Hf3Zn3N (space group Fd-3m); SG4; DOS within ~0.4 eV of EF 0.587 states/eV per atom
Sc5Bi3O4S8 (space group Imm2); SevenNet-l3i5+D3(BJ) (machine-learned potential); formation energy from the elements -1.80 eV atom⁻¹
Cd5HgS4Te2 (space group P1), Cl replacing S (ClS) (site 3 of 4), 1 in 16; DFT (r2SCAN); substitution energy 0.22 eV
In3Al2N2P3(11-20) slab (space group R3m), 7.6 Å film; DFT (r2SCAN); ionization potential 5.59 eV
BaMg2AuAg (space group I4mm); DFT (LDA) (remark: doubtful: it includes the strain energy of another functional's geometry); formation energy from the elements -0.41 eV atom⁻¹
iron oxide (Fe5O8) (space group C2/m), (1 1 0) surface, 14.3 Å film; HISS (remark: doubtful: the run may have ended in a false, metastable or unconverged electronic or spin state); largest on-site spin moment 4.220 Bohr magnetons
silver cobalt tin selenide (Ag2CoSn3Se8) (space group R-3m), neutral Se-on-Ag antisite defect (SeAg), 28-atom cell; DFT (r2SCAN); DOS within ~0.4 eV of EF 0.212 states/eV per atom; DOS spin polarization near EF 1.19 %; total magnetization of the cell 0.828 Bohr magnetons; largest on-site spin moment 0.749 Bohr magnetons
Pt2AuZn7 (space group P3m1), (11-20) surface, 8.5 Å film; DFT (r2SCAN); workfunction 4.62 eV
rubidium silver rhodium chloride (Rb2AgRhCl6) (space group Fm-3m), (1 1 0) surface, 14.0 Å film; DFT (PBEsol); conduction band minimum below the vacuum level 5.58 eV
Fe6SiGe (space group P4/mmm); SevenNet-0 (machine-learned potential); alloy formation enthalpy from the Fm-3m parent compounds Fe3Ge and Fe3Si -2.762 meV atom⁻¹
Rh-Co compound RhCo (space group P-3m1), (11-20) surface, 7.8 Å film; HISS; calculated band gap 0.00 eV
zirconium nitride (Zr2N) (space group I4_1/amd), O replacing N (ON), 1 in 10; DFT (r2SCAN); DOS within ~0.4 eV of EF 0.427 states/eV per atom